Simulation summary

According to r2SCAN+SOC, a neutral Y vacancy (next to 3 Mg, 12 Rh and 1 Y) in MgY3Rh8 (Cm) (36-atom cell) has a density of states within about 0.4 eV of the Fermi level of 0.784 states/eV per atom.

According to r²SCAN, MgSn3 (I4/mmm) has a density of states within about 0.4 eV of the Fermi level of 0.477 states/eV per atom.

At the r2SCAN+D3(BJ) level, bismuth incorporated on the vanadium sublattice (next to 6 Se) in Hf3 Se9 Te1 V2 (P3m1) (site fraction 1/6) shows a density of states within about 0.4 eV of the Fermi level of 0.282 states/eV per atom, a spin polarisation near the Fermi level of 62.36 %, a net spin moment of the cell of 4.577 μB and a largest spin moment on one atom of 1.534 μB.

According to HSE06, molybdenum incorporated on the cobalt sublattice in Co1 Ta2 (I4/mcm) (site fraction 1/8) has a density of states within about 0.4 eV of the Fermi level of 0.662 states/eV per atom.

According to HSE06, a neutral vacancy on the platinum sublattice (site 5 of 5) in Pd1 Pt14 Ru1 (P4/mmm) (calculated in a cell of 32 atoms) has a density of states within about 0.4 eV of the Fermi level of 1.002 states/eV per atom.

At the HSE06 level, Si substituting for As in a sheet of MnAsS4 (1 in 6) shows a density of states within about 0.4 eV of the Fermi level of 0.147 states/eV per atom, a spin polarisation near the Fermi level of 1.70 %, a net spin moment of the cell of 14.01 μB and a largest spin moment on one atom of 3.220 μB.

At the r2SCAN+rVV10 level, Cu3 Sr1 (R-3m) shows a density of states within about 0.4 eV of the Fermi level of 0.377 states/eV per atom.

At the r²SCAN level, IrCo3Si2 (Pmc21) shows a density of states within about 0.4 eV of the Fermi level of 0.579 states/eV per atom, a spin polarisation near the Fermi level of -28.81 % and a largest spin moment on one atom of 1.279 μB.

At the HSE06 level, Au1 C2 Si1 Ta4 (P-6m2) shows a density of states within about 0.4 eV of the Fermi level of 0.320 states/eV per atom.

According to r²SCAN, YZrB4 (P6/mmm) has a density of states within about 0.4 eV of the Fermi level of 0.222 states/eV per atom.

At the r2SCAN+rVV10 level, Te1 Ti5 (Cmmm) shows a density of states within about 0.4 eV of the Fermi level of 1.138 states/eV per atom.

According to PBEsol, Te2 Zr1 (C2/m) has a density of states within about 0.4 eV of the Fermi level of 0.377 states/eV per atom, a shear modulus (Hill average) of 36.38 GPa, a Young's modulus (Hill average) of 93.18 GPa, a Poisson's ratio (Hill average) of 0.281, a longitudinal speed of sound in a polycrystal of 3.997 km/s and a transverse speed of sound in a polycrystal of 2.207 km/s.

At the WC level, a neutral P-on-Pd antisite in BaPdCu5P2 (P4/mmm) (36-atom cell) shows a density of states within about 0.4 eV of the Fermi level of 0.386 states/eV per atom.

At the AM05 level, As1 Ca1 Cu2 Sb1 (P3m1) shows a density of states within about 0.4 eV of the Fermi level of 0.477 states/eV per atom.

At the PBEsol level, Zn substituting for Al in MgTi2Ir2Co2Al (P-4m2) (1 in 4) shows a density of states within about 0.4 eV of the Fermi level of 0.449 states/eV per atom, a spin polarisation near the Fermi level of 32.60 %, a net spin moment of the cell of 2.897 μB and a largest spin moment on one atom of 0.469 μB.

At the r²SCAN level, a neutral vacancy on the yttrium sublattice in La1 P2 Y1 (R-3m) (calculated in a cell of 28 atoms) shows a density of states within about 0.4 eV of the Fermi level of 0.444 states/eV per atom.

According to r2SCAN+SOC, a neutral vacancy on the indium sublattice (site 1 of 2) in Ag15 Bi1 In4 (P4/mmm) (calculated in a cell of 40 atoms) has a density of states within about 0.4 eV of the Fermi level of 0.296 states/eV per atom.

At the r²SCAN level, a neutral vacancy on the aluminum sublattice (next to 5 Al, 5 Cu and 2 Ir) in Al4 Cu3 Ir4 Mo1 (C2) (calculated in a cell of 36 atoms) shows a density of states within about 0.4 eV of the Fermi level of 0.495 states/eV per atom.

At the PBEsol level, a neutral Al vacancy (5-fold site) in SrAgAl6 (P4/mmm) (32-atom cell) shows a density of states within about 0.4 eV of the Fermi level of 0.290 states/eV per atom.

According to vdW-DF-cx, hafnium incorporated on the vanadium sublattice in Pt1 Si2 V2 (P4/mbm) (site fraction 1/12) has a density of states within about 0.4 eV of the Fermi level of 0.737 states/eV per atom.

At the PBEsol level, Nb1 O6 Ra2 V1 (Fm-3m) (remark: not the ground state) shows a density of states within about 0.4 eV of the Fermi level of 0.327 states/eV per atom, a spin polarisation near the Fermi level of 65.11 % and a largest spin moment on one atom of 1.350 μB.

At the PBEsol level, palladium incorporated on the copper sublattice in Cu1 Nb4 Si1 (P4/mcc) (site fraction 1/8) shows a density of states within about 0.4 eV of the Fermi level of 0.879 states/eV per atom.

According to optB86b-vdW, Ta2MoSi2C5 (P3m1) has a density of states within about 0.4 eV of the Fermi level of 0.429 states/eV per atom.

According to r2SCAN+rVV10, Zr2Co3Al (P63/mmc) has a density of states within about 0.4 eV of the Fermi level of 0.861 states/eV per atom.